Computed values

Crystal; Space group; Case; Method; E_vac − E_VBM [eV]
(0 1 0)-oriented ordered Ge0.75Si0.25 surface; Imm2, No. 44; hydrogen-terminated film, 6.5 Å thick; r²SCAN+D3(BJ); 4.63